We ran PET-OMat-S (machine-learned potential) on a neutral C vacancy (site 1 of 4) in Sn3Si5C4Ge4 in P3m1 (48-atom cell, from the pure elements) and found that its defect formation energy is -0.05 eV.
When a neutral interstitial boron atom in 2H-niobium disulfide (24-site supercell, μ_Nb at the Nb-rich limit) is calculated with PET-MAD-S 1.6 (machine-learned potential) (remark: doubtful: it includes the strain energy of another functional's geometry), the defect formation energy is -0.18 eV.